Calculated properties

| Formula | Case | Method | Remark | Core-level C 1s binding-energy shift (relative to C bonded to H, 2 C and Sc in gaseous Sc(MeCp)3, 1.41, 1.41 and 2.50 Å from its heavy neighbours) [eV] |
|---|---|---|---|---|
| SiO2(101) (α-cristobalite, single SiOH: 4.9 nm⁻²) | C atom (bonded to H, 2 C and Sc; C-C 1.42 to 1.43 Å, C-Sc 2.44 Å) of intact adsorbed Sc(MeCp)3, coverage 0.61 per nm² | PBEsol ΔSCF on r²SCAN+rVV10 geometries | not checked against measurements; partly dissociated, with a bond stretched by over 18% | -1.03 |